Computed values

r²SCAN gives orthorhombic Y5SbAs4 [Immm] (in the unit cell of Sc5SbAs4) (remark: without LO-TO splitting) a top optical phonon of 289 cm-1.
In experiments on unstrained HfO2 (monoclinic, P21/c), the highest zone-centre phonon is 774 cm⁻¹ (highest Raman-active mode, Raman spectroscopy). GGA-PBEsol gives polar orthorhombic HfO2 [Pca2_1] (-1% (001) biaxial strain) (remark: without LO-TO splitting) a top optical phonon of 741 cm-1.
PET-OMAD-S (machine-learned potential) predicts that tetragonal BaBe2PAs [I4mm] (remark: without LO-TO splitting) has a top optical phonon of 516 cm-1.
r²SCAN predicts that trigonal BaTiNb2O8 [P-3m1] ([11-20] axis strained uniaxially by +3%) (remark: without LO-TO splitting) has a top optical phonon of 949 cm-1.
r²SCAN predicts that tetragonal Ba3STe2 [I4/mmm] (remark: without LO-TO splitting) has a top optical phonon of 182 cm-1.
MACE-MPA-0+D3(BJ) (machine-learned potential) gives orthorhombic SiH3Br [Cmc2_1] (at a pressure of 1 GPa) (remark: without LO-TO splitting) a top optical phonon of 2201 cm-1.
r²SCAN predicts that tetragonal MoGeP [P4/nmm] (remark: without LO-TO splitting) has a top optical phonon of 349 cm-1.
PET-OMat-S (machine-learned potential) gives tetragonal Ca10CuAg [I4/mmm] (-2.4% (110) biaxial strain) (remark: without LO-TO splitting) a top optical phonon of 187 cm-1.
GGA-PBEsol predicts that tetragonal TaCo3 [I4/mmm] (remark: without LO-TO splitting) has a top optical phonon of 248 cm-1.
r²SCAN predicts that monoclinic Sn5C4Ge [Cm] (remark: without LO-TO splitting) has a top optical phonon of 608 cm-1.
GGA-PBEsol predicts that monoclinic CsI2 [C2/m] (remark: without LO-TO splitting) has a top optical phonon of 159 cm-1.
LDA gives rhombohedral Be4SiGe [R-3m] (remark: without LO-TO splitting) a top optical phonon of 540 cm-1.
GGA-PBEsol predicts that tetragonal Rb2RuO2Cl4 [I4/mmm] (in the unit cell of Cs2RuO2Cl4) (remark: without LO-TO splitting) has a top optical phonon of 897 cm-1.
r²SCAN predicts that tetragonal TiNbAu [P4/nmm] (remark: without LO-TO splitting) has a top optical phonon of 247 cm-1.
PET-OMat-S (machine-learned potential) predicts that NaRuF6 [R-3] (+1% biaxial strain in the (0001) plane) (remark: doubtful: it relaxed to a cell whose proportions differ from the given one's by over 8%; without LO-TO splitting) has a top optical phonon of 634 cm-1.
GGA-PBEsol predicts that half-Heusler ZrNiGe [F-43m] (-1.5% (001) biaxial strain) (remark: without LO-TO splitting) has a top optical phonon of 263 cm-1.
r²SCAN gives NiAs-type RhBi (remark: without LO-TO splitting) a top optical phonon of 197 cm-1.
PBEsol0 predicts that orthorhombic BaLuCuSe3 [Cmcm] (remark: without LO-TO splitting) has a top optical phonon of 195 cm-1.
PET-OMat-S (machine-learned potential) predicts that AuCu3Zn4 [P4/mmm] (+1.5% shear strain between [100] and [001]) (remark: without LO-TO splitting) has a top optical phonon of 200 cm-1.
r2SCAN+rVV10 predicts that monoclinic ZrWSe2Te2 [P2/m] (remark: without LO-TO splitting) has a top optical phonon of 260 cm-1.
r²SCAN predicts that triclinic KAgZnSeS [P-1] (in the unit cell of KAgCdSeS) (remark: without LO-TO splitting) has a top optical phonon of 339 cm-1.
r²SCAN predicts that hexagonal Ba2Zn2SiPb [P-6m2] (remark: without LO-TO splitting) has a top optical phonon of 214 cm-1.
GGA-PBEsol predicts that orthorhombic Ga4PAsSb2 [Pmm2] (remark: without LO-TO splitting) has a top optical phonon of 323 cm-1.
r²SCAN predicts that tetragonal Sc2RuCu2 [I4/mmm] (remark: doubtful; without LO-TO splitting) has a top optical phonon of 296 cm-1.
BEEF-vdW predicts that monoclinic AgCuGa2Te3S [Cm] (remark: without LO-TO splitting) has a top optical phonon of 273 cm-1.
PET-OMat-S (machine-learned potential) gives tetragonal Co2FeAl [P4/mmm] (remark: without LO-TO splitting) a top optical phonon of 363 cm-1.
PET-OMat-S (machine-learned potential) predicts that hexagonal Ba2Ga3Si [P6/mmm] ((11-20) in-plane biaxial strain of -3%, no out-of-plane cell relaxation) (remark: without LO-TO splitting) has a top optical phonon of 318 cm-1.
HSE06 gives TiPdCoGa [F-43m] (remark: without LO-TO splitting) a top optical phonon of 252 cm-1.
GGA-PBEsol gives La2MnCoSi6 [Amm2] (-2.25% biaxial strain in the (001) plane, other dimensions held) (remark: without LO-TO splitting) a top optical phonon of 422 cm-1.
GGA-PBEsol gives hexagonal Ti4AgSiN2 [P-6m2] (remark: without LO-TO splitting) a top optical phonon of 609 cm-1.
SevenNet-0 (machine-learned potential) predicts that tetragonal Zn3CoN [P4/mmm] ([001] axis strained uniaxially by -1%) (remark: without LO-TO splitting) has a top optical phonon of 704 cm-1.
Stillinger-Weber (force field) predicts that tetragonal Cd5S3Te2 [I-4m2] ([001] axis strained uniaxially by -1.5%) (remark: without LO-TO splitting) has a top optical phonon of 377 cm-1.